First-principles data

* orthorhombic Ti$_2$CoNi$_3$Al$_{10}$ (Amm2, No. 38): r2SCAN meta-GGA volume 13.6 Å³ per atom
* monoclinic In$_7$P$_2$As$_2$Sb$_3$ (Cm, No. 8), Ge at the As position (site 2 of 2), 1 of 6 replaced: MACE-MPA-0 (machine-learned potential) substitution energy 0.74 eV